Simulation summary

monoclinic zirconia (P21/c, No. 14), complex of Cl replacing O and Ta replacing Zr (Cl_O–Ta_Zr), charge +1, spin 1/2, on the O site with 3 Zr at a mean 2.09 Å, about C1 symmetry, nucleus: Ta with 6 O at 2.03 to 2.20 Å and 1 Cl at 2.37 Å, part of the defect and with the most spin by DD-PBE0 on HSE06 geometries (remark: transition-metal guests' couplings missed their lab check; the orbital term is left out, and may be large; the isotropic part lacks core polarization) -> tantalum-181 axial hyperfine constant (A∥ − a)/2 50.3 MHz
HZO (HfZrO4) (Pc, No. 7), complex of Ga replacing Hf and Ta replacing Hf (Ga_Hf–Ta_Hf), polar orthorhombic phase, Hf and Zr in alternate (001) planes, charge -1, spin 1/2, about C1 symmetry, nucleus: Ta with 7 O at 1.98 to 2.33 Å, part of the defect and with the most spin by HSE06 (remark: transition-metal guests' couplings missed their lab check; the orbital term is left out, and may be large; the isotropic part lacks core polarization; in a test radical the isotropic part was over 25% off the all-electron value) -> tantalum-181 axial hyperfine constant (A∥ − a)/2 -76.1 MHz